Calculated properties

Cl/NH-terminated β-Si$_{3}$N$_{4}$(0001) (6.0 Cl/nm², 6.0 NH/nm²), etch step (*N)2(*NH)SiCl + H2O(g) → (*N)2(*NH)Si(OH) + HCl(g) (H2O replacing Cl), simulation box with 1.50 nm² in-plane area
functional: HSE06-D3(BJ)//r2SCAN+rVV10 with a CCSD(T) cluster correction
remark: not checked against measurements
E$_{ads}$ = E(surface + reactant) − E(surface) − E(reactant): -0.16 eV
energy of reaction for infinitely separated reactants and products: -0.21 eV
energy change on forming the adsorbed products from the separated reactants: -0.49 eV
desorption energy E$_{des}$ of the volatile product: 0.28 eV

uncovered amorphous HfO$_{2}$ surface, etch step *HfBr2 + HBr(g) → *HfBr2-Br + H (on 1 O) (HBr splitting its H-Br bond; once the site has reacted with 2 HBr), periodic surface cell, 1.19 nm² in area
functional: ωB97M-V//r2SCAN+rVV10
remark: not checked against measurements; one patch of a glass that a learned potential made
E$_{ads}$ of the reactant prior to reaction (more negative = stronger binding): -0.48 eV

α-cristobalite SiO$_{2}$(101) at a single-silanol coverage of 4.9 groups/nm², etch step (*O)3SiCl + HF(g) → (*O)3SiF + HCl(g) (HF replacing Cl), simulation box with 1.63 nm² in-plane area
functional: HSE06-D3(BJ)//r2SCAN+rVV10 with a CCSD(T) cluster correction
remark: not checked against measurements
E$_{ads}$ = E(surface + reactant) − E(surface) − E(reactant): -0.67 eV
energy of reaction for infinitely separated reactants and products: -0.54 eV
energy change on forming the adsorbed products from the separated reactants: -0.84 eV
desorption energy E$_{des}$ of the volatile product: 0.31 eV

clean Ge(001)-(2×1) surface, ε$_{xx}$ = ε$_{yy}$ = −3.0%, reaction SiH2Cl2(g) → SiHCl2* + H* (dissociative adsorption) at the two atoms of one dimer (bare Ge and bare Ge), slab model with a 2.41 nm² lateral cell
functional: r2SCAN+rVV10
remark: not checked against measurements
adsorption energy before reaction, E(adsorbed) − E(separated): -0.43 eV
E(product) − E(separated reactants): -1.75 eV

otherwise hydrogen-terminated Si(001) 2x1 surface with rebonded SB-type steps, reaction H2S(g) → SH* + H* (dissociative adsorption) at two neighbouring rebonded atoms at a step's foot (bare Si and bare Si), slab model with a 4.73 nm² lateral cell
functional: HSE06-D3(BJ)//r2SCAN+rVV10
remark: not checked against measurements
adsorption energy before reaction, E(adsorbed) − E(separated): -0.67 eV
E(product) − E(separated reactants): -2.91 eV

uncovered Rh(111) surface, reaction CoCp(CO)2 → Co(C5H5)(CO)* + CO* (dissociative adsorption), slab model with a 0.99 nm² lateral cell
functional: rev-vdW-DF2//r2SCAN+rVV10
remark: not checked against measurements; its electronic state is in doubt; r2SCAN+rVV10's magnetism here may be an artefact
adsorption energy before reaction, E(adsorbed) − E(separated): -2.82 eV
E(product) − E(separated reactants): -3.44 eV
reaction energy at the most stable site found, from separated reactants to product: -3.50 eV

Si$_{0.5}$Ge$_{0.5}$(100)-(2×1):H surface (one H per dimer atom), reaction Si-H* + TiCl4 → Si-TiCl3* + HCl (ligand exchange on a hydrogen-ended surface), slab model with a 1.22 nm² lateral cell
functional: HSE06-D3(BJ)//r2SCAN+rVV10 with a CCSD(T) cluster correction
remark: not checked against measurements; one random arrangement of the alloy
adsorption energy before reaction, E(adsorbed) − E(separated): -0.56 eV
E$_{rxn}$ (separated products vs. separated reactants): 0.80 eV
pre-desorption reaction energy, from separated reactants to adsorbed products: 0.63 eV
desorption energy E$_{des}$ (gaseous product): 0.17 eV

H-covered Si(001)-2×1, with one C atom just under the site, reaction Si3H8(g) + H* → SiH3* + Si2H6(g) (exchange with a surface group; the molecule's Si atom gives one of its own H atoms to the leaving group, and takes the surface's) at a surface Si atom, 2.36 nm² cell
functional: rev-vdW-DF2//r2SCAN+rVV10
remark: not checked against measurements
adsorption energy before reaction, E(adsorbed) − E(separated): -0.44 eV
E$_{rxn}$ (separated products vs. separated reactants): -0.21 eV
pre-desorption reaction energy, from separated reactants to adsorbed products: -0.41 eV
desorption energy E$_{des}$ (gaseous product): 0.20 eV

clean anatase TiO$_{2}$(101) surface, etch step *TiBr + HBr(g) → *TiBr-Br + H (on 1 O) (HBr splitting its H-Br bond; once the site has reacted with 1 HBr), simulation box with 1.16 nm² in-plane area
functional: rev-vdW-DF2//r2SCAN+rVV10
remark: not checked against measurements
E$_{ads}$ = E(surface + reactant) − E(surface) − E(reactant): -0.65 eV

NH$_{2}$/H-terminated AlN(10$\bar{1}$0), with one NH$_{2}$ per surface Al and one H per surface N, reaction N-AlEt2* + N2H4 → N-AlEt(NHNH2)* + C2H6 (co-reactant's ligand exchange; following N-H* + AlEt3 → N-AlEt2* + C2H6; the grafted Al is bonded to one N and one NH2 of the surface), slab model with a 0.93 nm² lateral cell
functional: HSE06-D3(BJ)//r2SCAN+rVV10
remark: not checked against measurements
adsorption energy before reaction, E(adsorbed) − E(separated): -0.53 eV
E$_{rxn}$ (separated products vs. separated reactants): -0.89 eV
energy of reaction from isolated reactants to isolated products, at the best site identified: -1.23 eV
pre-desorption reaction energy, from separated reactants to adsorbed products: -1.07 eV
desorption energy E$_{des}$ (gaseous product): 0.18 eV

clean GaN(10$\bar{1}$0) with its in-plane lattice constants changed by +3.0%, reaction NH3(g) → NH2* + H* (dissociative adsorption; NH2 goes to the Ga atom and H to the N atom) at two bonded surface atoms (bare Ga and bare N), slab model with a 1.40 nm² lateral cell
functional: rev-vdW-DF2//r2SCAN+rVV10
remark: not checked against measurements
adsorption energy before reaction, E(adsorbed) − E(separated): -1.42 eV
E(product) − E(separated reactants): -1.73 eV

clean Si(001)-2×1, with one P atom just under the site, reaction AsH3(g) → AsH2* + H* (dissociative adsorption) at the two atoms of one dimer (bare Si and bare Si), 2.36 nm² cell
functional: RPBE//r2SCAN+rVV10
remark: not checked against measurements; the adsorbed state is at another site
adsorption energy before reaction, E(adsorbed) − E(separated): -0.42 eV

uncovered Ta(110) surface, reaction Ru(dmbd)(CO)3 → Ru(dmbd)(CO)2* + CO* (dissociative adsorption; dmbd = 2,3-dimethylbutadiene), slab model with a 1.23 nm² lateral cell
functional: r2SCAN+rVV10
remark: not checked against measurements
adsorption energy before reaction, E(adsorbed) − E(separated): -8.10 eV
E(product) − E(separated reactants): -8.55 eV

monoclinic ZrO$_{2}$(001) with a bridging hydroxyl coverage of 7.5 OH/nm², reaction O-H* + AlEt3 → O-AlEt2* + C2H6 (first ligand exchange), slab model with a 1.07 nm² lateral cell
functional: ωB97M-V//r2SCAN+rVV10
remark: not checked against measurements
adsorption energy before reaction, E(adsorbed) − E(separated): -1.98 eV
E$_{rxn}$ (separated products vs. separated reactants): -2.45 eV
energy of reaction from isolated reactants to isolated products, at the best site identified: -3.43 eV
pre-desorption reaction energy, from separated reactants to adsorbed products: -2.81 eV
desorption energy E$_{des}$ (gaseous product): 0.37 eV

bare tetragonal SrTiO3(001), TiO2-ended, etch step CH3F(g) → CH3 (on 1 O) + F (on 1 Ti) (CH3F breaking its C-F bond), 1.21 nm² cell
functional: RPBE//r2SCAN+rVV10
remark: not checked against measurements
E$_{ads}$ of the reactant prior to reaction (more negative = stronger binding): -0.07 eV
energy of the product relative to the separated reactants: -0.97 eV

NiCl2(10-14), ligand transfer Cl* + Zn(C2H5)2 → C2H5* + ZnCl(C2H5), which hands C2H5 to a top Ni atom (originally bonded to 5 Cl), 1.44 nm² cell
functional: rev-vdW-DF2//r2SCAN+rVV10
remark: not checked against measurements
E$_{ads}$ of the reactant prior to reaction (more negative = stronger binding): -0.75 eV
overall reaction energy for the lowest-energy surface structure found, separated reactants to separated products: 0.25 eV

hydroxylated α-Al2O3(0001), with 15.3 bridging OH per nm², reaction O-H* + SiMe3(NEt2) → O-SiMe3* + HNEt2 (first ligand exchange), 1.37 nm² cell
functional: r2SCAN+rVV10
remark: not checked against measurements
adsorption energy before reaction, E(adsorbed) − E(separated): -0.80 eV
E$_{rxn}$ (separated products vs. separated reactants): -0.57 eV
energy of reaction from isolated reactants to isolated products, at the best site identified: -0.66 eV
pre-desorption reaction energy, from separated reactants to adsorbed products: -1.04 eV
desorption energy E$_{des}$ (gaseous product): 0.47 eV

CaF$_{2}$ surface with (111) orientation, ligand transfer F* + BCl3 → Cl* + BFCl2, which hands Cl to a top Ca atom (originally bonded to 7 F), periodic surface cell, 1.52 nm² in area
functional: r2SCAN+rVV10
remark: not checked against measurements
E$_{ads}$ of the reactant prior to reaction (more negative = stronger binding): -1.36 eV
reaction energy at infinite separation of both reactants and products: -0.80 eV
energy of the adsorbed product state with respect to the separated reactants: -1.14 eV
desorption energy of the product molecule: 0.35 eV